Computed values

| Crystal | Space group | Case | Method | γ_(001) (most stable termination, C-rich limit) [J/m^2] | Work function of the most stable (001) termination in the C-rich limit [eV] |
|---|---|---|---|---|---|
| Ti2Cr2C3 | R-3m | face: (0 0 1), rich: C | DFT (PBEsol) | 2.58 | 4.52 |
| anti-CdI2-type CTa2 | - | face: (0 0 1), rich: C | DFT (PBEsol) | 3.12 | 4.89 |
| Ta2Mo2C3 | R-3m | face: (0 0 1), rich: C | r2SCAN meta-GGA | 2.47 | 4.58 |